Calculated properties

ZnCd₂S₂Se (space group P3m1), under 4.5 GPa pressure by WC => effective mass of electrons 0.10 m_0
AgCuSc₂O₄ (space group C2/m), under 4.5 GPa pressure by r2SCAN => effective mass of electrons 0.68 m_0
ordered Ga₀.₈₇₅Al₀.₁₂₅N (space group Cm), under 8 GPa pressure by PBEsol => effective mass of electrons 0.21 m_0
InZnGeN₃ (space group Cc) by HSE06 => effective mass of electrons 0.17 m_0
Ca₂SrTe₃ (space group P-3m1) by SCAN => effective mass of electrons 0.36 m_0
C7H7ClO4 (space group P-1) by rVV10 (remark: doubtful) => effective mass of electrons 6.73 m_0
alpha-Bi₂SeO₅ (space group Aem2) by rVV10 => effective mass of electrons 0.63 m_0
C11H7N (space group P21) by r2SCAN+D3(BJ) => effective mass of electrons 2.99 m_0
ordered AlAs₀.₂Sb₀.₈ (space group I-4) by LDA (remark: doubtful) => effective mass of electrons 0.34 m_0
GaCuMg₂Se₄ (space group I-4) by MS-B86bl => effective mass of electrons 0.16 m_0
ordered ScSb₂O₄Br₀.₅Cl₀.₅ (space group I4/mmm) by AM05 => effective mass of electrons 0.23 m_0
InSiO₃ (space group P-31m), [1-100] axis strained uniaxially by -3% by mBJ => effective mass of electrons 0.46 m_0